With r2SCAN+rVV10 with HSE06 band edges, we obtain for the point defect F_S in MoS2 (space group No. 194) (remark: The perfect crystal gains by a distortion that a defect or a carrier set off in another calculation, so it is probably unstable at 0 K, and these numbers are for the undistorted form) an emission width at 300 K (electron capture at charge +1) of 0.30 eV.
Calculations on the (21-30) surface plane of 6H-ZnSe (terminated by half a layer of ZnSe, with ZnSe beneath) with DFT-r2SCAN yield a tensile surface stress averaged over directions of 0.2 N/m.